compound  symmetry  case  functional  heat of solution of N on C's site [eV]  heat of solution of N on C's site at saturation [eV]  change of volume by one atom of N on C's site [Å³]
ordered Zr0.5Ti0.5C  R-3m  dilute limit of N doping  GGA-PBEsol  -3.21  -0.03  -1.4
Ti5VC4  C2/m  dilute limit of N doping  r2SCAN meta-GGA  -3.75  0.23  -1.6
Ta2VC2  R-3m  dilute limit of N doping  r2SCAN meta-GGA  -1.64  0.58  -0.7
HfNb5C6  C2/m  dilute N solute  r2SCAN meta-GGA  -1.30  0.56  -0.7